Compound  Space group  Theory  Calculated band gap [eV]
rhombohedral RbSe<sub>3</sub>Ta  No. 160  hybrid DFT (HSE06)  0.51
NaBe2F5  C2  hybrid DFT (HSE06)  9.21
AlF6LiRb2  P-3m1, no. 164  hybrid DFT (HSE06)  9.43
orthorhombic CdRbSb  No. 62  HSEsol  0.58